Relaxed structures from a DFT study of Si2Cl6 adsorbed on bare wurtzite ZnO(10-10)

They can include metastable forms and reference structures, such as a clean host or a free molecule. Learned potentials proposed many of the starting structures, and made any amorphous part.

A slab (Cl6O64Si2Zn64), relaxed in r2SCAN+rVV10 with the first 64 atoms held:
136
Lattice="12.9027 0 0 0 10.3924 0 0 0 30" pbc="T T F"
O 1.611 1.972 5
O 4.837 1.972 5
O 8.062 1.972 5
O 11.288 1.972 5
O 1.611 7.168 5
O 4.837 7.168 5
O 8.062 7.168 5
O 11.288 7.168 5
Zn 1.607 0.163 5.344
Zn 4.833 0.163 5.344
Zn 8.059 0.163 5.344
Zn 11.284 0.163 5.344
Zn 1.607 5.359 5.344
Zn 4.833 5.359 5.344
Zn 8.059 5.359 5.344
Zn 11.284 5.359 5.344
Zn 3.224 2.578 5.815
Zn 6.45 2.578 5.815
Zn 9.675 2.578 5.815
Zn 12.901 2.578 5.815
Zn 3.224 7.774 5.815
Zn 6.45 7.774 5.815
Zn 9.675 7.774 5.815
Zn 12.901 7.774 5.815
O 3.22 4.541 5.964
O 6.446 4.541 5.964
O 9.671 4.541 5.964
O 12.897 4.541 5.964
O 3.22 9.737 5.964
O 6.446 9.737 5.964
O 9.671 9.737 5.964
O 12.897 9.737 5.964
O 0.003 1.941 7.765
O 3.228 1.941 7.765
O 6.454 1.941 7.765
O 9.68 1.941 7.765
O 0.003 7.137 7.765
O 3.228 7.137 7.765
O 6.454 7.137 7.765
O 9.68 7.137 7.765
Zn -0.001 5.179 7.878
Zn 3.225 5.179 7.878
Zn 6.45 5.179 7.878
Zn 9.676 5.179 7.878
Zn -0.001 10.376 7.878
Zn 3.225 10.376 7.878
Zn 6.45 10.376 7.878
Zn 9.676 10.376 7.878
Zn 1.616 2.556 8.675
Zn 4.841 2.556 8.675
Zn 8.067 2.556 8.675
Zn 11.293 2.556 8.675
Zn 1.616 7.752 8.675
Zn 4.841 7.752 8.675
Zn 8.067 7.752 8.675
Zn 11.293 7.752 8.675
O 1.612 4.53 8.758
O 4.838 4.53 8.758
O 8.064 4.53 8.758
O 11.289 4.53 8.758
O 1.612 9.726 8.758
O 4.838 9.726 8.758
O 8.064 9.726 8.758
O 11.289 9.726 8.758
O 1.624 7.133 10.543
O 11.288 7.115 10.547
O 1.625 1.944 10.562
O 4.835 1.942 10.562
O 8.061 1.934 10.566
O 11.298 1.955 10.57
Zn 11.309 5.147 10.648
Zn 1.6 5.176 10.616
Zn 4.838 5.154 10.637
Zn 8.078 5.152 10.646
O 4.816 7.127 10.573
O 8.062 7.127 10.568
Zn 8.061 10.348 10.643
Zn 1.624 10.361 10.63
Zn 4.858 10.358 10.632
Zn 11.26 10.37 10.624
Zn 9.673 2.578 11.449
Zn 0.009 7.811 11.399
Zn 0.022 2.565 11.463
Zn 3.232 2.567 11.48
Zn 6.441 2.577 11.466
O 6.454 4.538 11.539
Zn 3.202 7.79 11.482
Zn 6.439 7.763 11.454
Zn 9.686 7.764 11.452
O 3.241 9.744 11.518
O 9.673 9.725 11.55
O 12.887 9.765 11.492
O 0.035 4.529 11.599
O 3.192 4.538 11.55
O 9.696 4.537 11.567
O 6.454 9.722 11.55
O 0.015 7.121 13.235
O 6.452 1.918 13.36
O 9.681 1.918 13.361
O 0.009 1.973 13.381
O 3.232 1.977 13.377
Zn 3.305 5.186 13.394
O 3.16 7.118 13.382
O 6.429 7.123 13.372
O 9.696 7.127 13.371
Zn 3.25 10.364 13.448
Zn 12.875 10.356 13.422
Zn 6.462 5.151 13.491
Zn 9.701 5.165 13.521
Zn 12.861 5.209 13.467
Zn 6.451 10.341 13.501
Zn 9.674 10.336 13.504
Zn 8.06 2.734 13.973
Zn 11.271 2.733 14.005
Zn 4.795 7.908 14.018
Zn 8.061 7.921 13.977
Zn 11.343 7.918 13.989
Zn 1.617 2.483 14.241
Zn 4.867 2.665 14.17
O 4.83 4.534 14.249
Zn 1.565 7.904 14.219
O 1.606 9.763 14.156
O 8.079 4.547 14.309
O 11.329 4.547 14.346
O 4.83 9.733 14.302
O 8.063 9.734 14.319
O 11.301 9.741 14.296
O 1.665 4.508 14.643
Cl 0.716 6.936 16.143
Si 1.867 4.866 16.257
Cl 1.769 1.265 16.388
Cl 4.882 2.218 16.587
Cl 3.533 6.011 16.828
Si 2.932 2.879 17.108
Cl 0.261 4.256 17.455
Cl 2.989 2.756 19.138

A slab (Cl6O64Si2Zn64), relaxed in r2SCAN+rVV10 with the first 64 atoms held:
136
Lattice="12.9027 0 0 0 10.3924 0 0 0 30" pbc="T T F"
O 1.611 1.972 5
O 4.837 1.972 5
O 8.062 1.972 5
O 11.288 1.972 5
O 1.611 7.168 5
O 4.837 7.168 5
O 8.062 7.168 5
O 11.288 7.168 5
Zn 1.607 0.163 5.344
Zn 4.833 0.163 5.344
Zn 8.059 0.163 5.344
Zn 11.284 0.163 5.344
Zn 1.607 5.359 5.344
Zn 4.833 5.359 5.344
Zn 8.059 5.359 5.344
Zn 11.284 5.359 5.344
Zn 3.224 2.578 5.815
Zn 6.45 2.578 5.815
Zn 9.675 2.578 5.815
Zn 12.901 2.578 5.815
Zn 3.224 7.774 5.815
Zn 6.45 7.774 5.815
Zn 9.675 7.774 5.815
Zn 12.901 7.774 5.815
O 3.22 4.541 5.964
O 6.446 4.541 5.964
O 9.671 4.541 5.964
O 12.897 4.541 5.964
O 3.22 9.737 5.964
O 6.446 9.737 5.964
O 9.671 9.737 5.964
O 12.897 9.737 5.964
O 0.003 1.941 7.765
O 3.228 1.941 7.765
O 6.454 1.941 7.765
O 9.68 1.941 7.765
O 0.003 7.137 7.765
O 3.228 7.137 7.765
O 6.454 7.137 7.765
O 9.68 7.137 7.765
Zn -0.001 5.179 7.878
Zn 3.225 5.179 7.878
Zn 6.45 5.179 7.878
Zn 9.676 5.179 7.878
Zn -0.001 10.376 7.878
Zn 3.225 10.376 7.878
Zn 6.45 10.376 7.878
Zn 9.676 10.376 7.878
Zn 1.616 2.556 8.675
Zn 4.841 2.556 8.675
Zn 8.067 2.556 8.675
Zn 11.293 2.556 8.675
Zn 1.616 7.752 8.675
Zn 4.841 7.752 8.675
Zn 8.067 7.752 8.675
Zn 11.293 7.752 8.675
O 1.612 4.53 8.758
O 4.838 4.53 8.758
O 8.064 4.53 8.758
O 11.289 4.53 8.758
O 1.612 9.726 8.758
O 4.838 9.726 8.758
O 8.064 9.726 8.758
O 11.289 9.726 8.758
O 8.074 1.952 10.544
O 8.066 7.122 10.548
O 1.639 1.974 10.602
O 4.831 1.959 10.561
O 11.276 1.954 10.588
Zn 1.613 5.141 10.649
Zn 4.823 5.167 10.613
Zn 8.09 5.163 10.614
O 1.621 7.119 10.566
O 4.848 7.126 10.555
O 11.282 7.12 10.561
Zn 1.584 10.39 10.615
Zn 4.833 10.381 10.615
Zn 8.099 10.377 10.609
Zn 11.294 10.367 10.639
Zn 11.267 5.142 10.659
Zn 3.243 7.769 11.449
Zn 12.901 7.778 11.437
O 6.463 9.712 11.429
Zn 9.645 2.549 11.529
Zn 3.271 2.588 11.544
Zn 6.457 2.581 11.457
Zn 12.897 2.572 11.489
O 6.454 4.56 11.534
Zn 6.463 7.762 11.462
Zn 9.661 7.786 11.454
O 3.208 9.733 11.472
O 9.685 9.746 11.544
O 9.641 4.523 11.604
O 12.897 4.534 11.55
O 3.249 4.56 11.598
O 0.002 9.744 11.553
O 6.517 1.927 13.259
Zn 6.452 5.226 13.327
O -0.001 7.122 13.346
O 9.641 7.089 13.314
Zn 6.601 10.313 13.291
O 3.266 1.944 13.449
O 9.612 1.958 13.435
O 12.897 1.956 13.423
O 3.294 7.203 13.372
O 6.45 7.189 13.371
Zn 3.104 10.325 13.352
Zn 9.654 5.142 13.511
Zn 3.2 5.228 13.479
Zn 12.891 5.154 13.494
Zn 9.693 10.362 13.494
Zn 12.884 10.367 13.516
Zn 1.639 2.753 14.039
Zn 1.614 7.909 13.982
Zn 11.253 7.896 13.961
Zn 11.246 2.727 14.076
O 4.854 9.977 14.128
Zn 8.086 7.867 14.236
Zn 4.877 8.066 14.178
O 1.627 4.584 14.307
O 11.271 4.567 14.299
O 1.597 9.73 14.313
O 8.083 9.732 14.285
O 11.286 9.71 14.302
Zn 4.923 1.709 14.412
Zn 7.982 2.438 14.425
O 4.876 4.751 14.444
O 7.92 4.56 14.512
Si 5.312 5.028 15.983
Cl 6.222 1.945 16.216
Si 7.676 4.786 16.237
Cl 8.579 6.767 16.303
Cl 4.93 7.144 16.38
Cl 9.248 3.244 16.493
Cl 3.95 4.205 17.253
Cl 7.398 4.78 18.368
